Computed values

| crystal | space group | functional | volume [Å³ per atom] |
|---|---|---|---|
| TiNi3Zn2 | P-3m1 | GGA-PBEsol | 11.9 |
| W2ReS4Se2 | Cm | r2SCAN+D3(BJ) | 18.7 |